Calculations on Sr2Rh2Ga3 (space group C2/m) with r2SCAN meta-GGA yield a mean Bader charge (Sr) of 1.31 e, a mean Bader charge (Rh) of -1.15 e and a mean Bader charge (Ga) of -0.11 e.
With r2SCAN meta-GGA, we obtain for Ag1 In1 Mg1 (space group P-6m2) a mean Bader charge (Mg) of 1.55 e, a mean Bader charge (Ag) of -0.89 e and a mean Bader charge (In) of -0.67 e.
Calculations on C2 N1 Se3 Y6 (space group C2/m) with r2SCAN meta-GGA yield a field gradient Vzz (C) of 0.22 ×10²¹ V/m², a field gradient's asymmetry (C) of 0.01, a field gradient Vzz (N) of 0.23 ×10²¹ V/m², a field gradient's asymmetry (N) of 0.07, a quadrupole coupling size (N) of 0.113 MHz and a highest NQR line (N) of 0.086 MHz.
Calculations on As2 Ba1 Na3 P1 Sr2 (space group Amm2) with r²SCAN+rVV10 yield an electrons per atom (filled shells, Ba 5p) of 6.0, a band centre from the valence band top (filled shells, Ba 5p) of -13.16 eV, an electrons per atom (filled shells, As 4s) of 1.8, a band centre from the valence band top (filled shells, As 4s) of -9.06 eV, an electrons per atom (filled shells, As 4p) of 4.9 and a band centre from the valence band top (filled shells, As 4p) of -1.01 eV.
Calculations on Ge1 Mn3 Sn2 (space group P6/mmm) with r2SCAN meta-GGA yield a reflectance (450 nm) of 47 %, a reflectance (550 nm) of 54 %, a reflectance (633 nm) of 56 % and a reflectance (650 nm) of 56 %.
Calculations on Al12 Ga3 Zn1 (space group P4/mmm) with r2SCAN meta-GGA yield a bulk modulus of 84 GPa.
With r²SCAN shifted to the HSE06 gap + spin-orbit coupling, we obtain for Rb3Na2NpO6 (space group C2/m) an onset of direct absorption at 1 per μm of 3.01 eV, a computed onset above band gap of 0.08 eV, an onset of direct absorption at 10 per μm of 4.63 eV, a direct absorption at 589 nm of 0.00 per μm and an efficiency of an ideal solar cell 0.5 μm thick by direct absorption of 3.4 %.
Calculations on Ag1 Ir1 Y3 (space group Fmmm) with r2SCAN meta-GGA yield a unscreened plasma energy of free electrons of 2.56 eV, a least unscreened plasma energy over polarisations of 2.33 eV, a lowest plasmon of 12.22 eV, a plasmonic quality −ε1/ε2 at 633 nm of 0.26, a sunlight absorbed by an opaque piece of 44 % and a daylight through a 10 nm film of 34 %.